SrPbU2O8 (R-3m) by r²SCAN -> volume 13.9 Å3/atom